Computed values

crystal  case  method  magnetic moment [μB per atom]
wolframite NiO₄W  (001) surface plane, 5.0 Å film  PBE+U  0.3
B2 CoFe  (110) surface plane, 5.9 Å film  GGA-PBE  2.2